crystal	system	theory	remark	result
β-Si3N4(0001) with 6.0 NH2 and 6.0 NH per nm²	band of the scissor of CH2 bonded to two C (one mode per cell) at the reacting site after the step N-H* + Si(nPr)Cl3 → N-Si(nPr)Cl2* + HCl, 1.5 nm² cell	GGA-PBEsol	not checked against measurements; the product may have lower forms; rough, from few k-points	IR band intensity per simulation cell (sum over both field directions parallel to the surface) 6.9 km/mol
amorphous SiO₂ with a surface OH density of 4.1 nm⁻²	band of the O-H stretch of weakly hydrogen-bonded OH bonded to Si (one mode per cell) at the reacting site before the step O-H* + O-Hf(NEtMe)3* → (O)2Hf(NEtMe)2* + HNEtMe (earlier: Hf(NEtMe)4 binds at O-H and loses NEtMe as HNEtMe), slab model with a cell area of 1.5 nm²	r2SCAN+rVV10	not checked against measurements; one small patch, and a learned potential made the glass	out-of-plane IR intensity per cell 5.8 km/mol
silicon (100)-(2×1) surface with one OH group and one hydrogen atom per dimer and the groups lined up on one side of the row	band of the scissor of CH2 bonded to C and N (mixed with the antisymmetric deformation of CH3 bonded to C; antisymmetric deformation of CH3 bonded to N; 2 modes per cell) at the reacting site after the step O-H* + Hf(NEtMe)4 → O-Hf(NEtMe)3* + HNEtMe, slab model with a cell area of 1.2 nm²	r2SCAN+rVV10	not checked against measurements; this method's intensities are noisy on Si and Ge, and weak ones by twofold or more; the product may have lower forms	out-of-plane IR intensity per cell 0.9 km/mol